trimethylsilylated α-cristobalite SiO2(101) (2.4 OSiMe3/nm², 2.4 OH/nm²), C atom (in a molecule with no bond to the surface; bonded to 3 H and C; one of 3 alike) of intact adsorbed (3-aminopropyl)triethoxysilane, surface coverage 0.61 nm⁻² / r²SCAN ΔSCF on r²SCAN+rVV10 geometries (remark: its lab check passed, but had no case like this; one of several forms of this termination) / EB(C 1s) (adsorbate-free surface E_vac = 0, calibrated to one experimental line): 290.04 eV
amorphous Al2O3 bearing 7.2 OH groups per square nanometer, C atom (bonded to 2 H, N and C) of intact adsorbed (3-aminopropyl)triethoxysilane, surface coverage 0.45 nm⁻² / PBEsol ΔSCF on r²SCAN+rVV10 geometries (remark: its lab check passed, but had no case like this; one small patch, and a learned potential made the glass; the surface is metastable, as it has a lower form) / EB(C 1s) (adsorbate-free surface E_vac = 0, calibrated to one experimental line): 291.20 eV
fluorinated monoclinic HfO2(001) surface with 7.6 bridging F atoms per nm², C atom (in C4F5; bonded to 2 C and F) of reacted hexafluorobutadiene (split into C4F5 (on Hf and O) and F (on Hf)), surface coverage 0.95 nm⁻² / r²SCAN ΔSCF on r²SCAN+rVV10 geometries (remark: its lab check passed, but had no case like this; one of several forms of this termination; the surface is metastable, as it has a lower form; other products may be lower) / EB(C 1s) (adsorbate-free surface E_vac = 0, calibrated to one experimental line): 293.29 eV
(0001) surface of β-Si3N4 with OH and NH coverages of 6.0 and 6.0 nm⁻², C atom (in C11H24N3Zr; bonded to H, 2 C and Zr; one of 5 alike) of reacted ZrCp(NMe2)3 (turned into C11H24N3Zr (with H from the slab, on O)), surface coverage 0.67 nm⁻² / HSE06 ΔSCF on r²SCAN+rVV10 geometries (remark: its lab check passed, but had no case like this; the surface is metastable, as it has a lower form; other products may be lower) / EB(C 1s) (adsorbate-free surface E_vac = 0, calibrated to one experimental line): 289.90 eV